Calculated properties

rev-vdW-DF2//r2SCAN+rVV10 run on bare tungsten(110), reaction WCl5 → WCl4* + Cl* at a full inhibitor layer of aniline (bound by aniline → C6H6N* + ½ H2; 2.0 per nm²), 1.48 nm² cell (remark: not checked against measurements; from a constrained structure, not a true saddle; the inhibitors move aside, over an unknown barrier) finished: ETS relative to the separated reactants = -3.56 eV, transition-state energy relative to the adsorbed state = 0.57 eV
r2SCAN+rVV10 run on amorphous Al2O3, reaction Al-O + H2O → Al-OH + H-O of one molecule with one Al-O bond, at one 1.95 Å bond picked as typical, with the attacked Al bonded to 5 O, and the leaving O to 3 Al at angles of 98° and 121° to the bond (remark: barely checked against measurements; a learned potential made the glass; other bonds change too; probably about 0.2 eV too low, to judge by coupled cluster on molecules; the search is unsure in glasses with a metal; includes a lasting rearrangement of the glass) finished: barrier height ΔE‡ relative to the infinitely separated molecule and glass = 2.08 eV